Simulation summary

Compound	Symmetry	Case	observed	Theory	Result
AlGaAsSb	P3m1, no. 156	-	-	PET-OMAD-S (machine-learned potential)	lowest optical phonon at the zone centre (negative if imaginary) 49.30 cm⁻¹
Cu7LiO4	C2/m, no. 12	-	-	MACE-MPA-0 (machine-learned potential)	lowest optical phonon at the zone centre (negative if imaginary) 47.89 cm⁻¹
K3NaS2O8	P-3m1	+2.4% biaxial strain in the (10-10) plane	unstrained K3NaS2O8 (aphthitalite, P-3m1): refractive index 1.498 (at 589 nm, along c)	PBEsol	lowest optical phonon at the zone centre (negative if imaginary) 41.48 cm⁻¹; mean electronic relative permittivity 2.334; long-wavelength refractive index (mean over directions) 1.528
Ta2CGe	R-3m	-	-	PET-MAD-S 1.6 (machine-learned potential)	lowest optical phonon at the zone centre (negative if imaginary) 88.43 cm⁻¹
AlGa3N4	P3m1, no. 156	-	-	PBEsol	lowest optical phonon at the zone centre (negative if imaginary) 107.2 cm⁻¹; mean electronic relative permittivity 5.457; long-wavelength refractive index (mean over directions) 2.336; birefringence (extraordinary less ordinary index) 0.035
ScInO3	I4/mcm	-	-	SevenNet-l3i5 (machine-learned potential)	lowest optical phonon at the zone centre (negative if imaginary) -338.8 cm⁻¹
2H-AlP	-	biaxially strained by -1% in the (0001) plane	-	PBE	lowest optical phonon at the zone centre (negative if imaginary) 103.1 cm⁻¹
Cu6PtIr	P-6m2, no. 187	-	-	MACE-MPA-0 (machine-learned potential)	lowest optical phonon at the zone centre (negative if imaginary) 66.54 cm⁻¹